DFT results

The (11$\bar{2}$0) surface plane of In$_2$Al$_3$P$_4$As (No. 160) (4.0 Å thick film) was studied in DFT-LDA (remark: doubtful: it includes the strain energy of another functional's geometry), where its specific surface energy equals 0.78 J m⁻².
The (010) surface plane of In$_2$AlPAs$_2$ (No. 8) (6.2 Å thick film) was studied in RPBE (remark: doubtful: it includes the strain energy of another functional's geometry), where its specific surface energy equals 0.50 J m⁻².
Within r2SCAN meta-GGA, the (100) surface plane of SrAgNiAs$_2$ (No. 119) (6.4 Å thick film) (remark: doubtful: it includes the strain energy of another functional's geometry) is found to have a specific surface energy of 0.83 J m⁻².
Within PET-MAD-S 1.6 (machine-learned potential), the (100) surface plane of Na$_2$LiTe$_3$ (No. 63) (7.0 Å thick film) is found to have a specific surface energy of 0.34 J m⁻².
Within GGA-PBEsol, the (110) surface plane of GeSiO$_4$ (No. 109) (6.5 Å thick film) is found to have a specific surface energy of 1.14 J m⁻².
Within DFT-LDA, the (10$\bar{1}$0) surface plane of merenskyite (PdTe$_2$) (10.5 Å thick film) (remark: doubtful: it includes the strain energy of another functional's geometry) is found to have a specific surface energy of 0.76 J m⁻².
The (110) surface plane of NiRu (No. 123) (9.0 Å thick film) was studied in GGA-PBEsol, where its specific surface energy equals 2.94 J m⁻².
The (110) surface of Ru2FeSn (Fm-3m) (8.7 Å film) was studied in r2SCAN meta-GGA (remark: doubtful: it includes the strain energy of another functional's geometry), where its specific surface energy equals 1.99 J m⁻².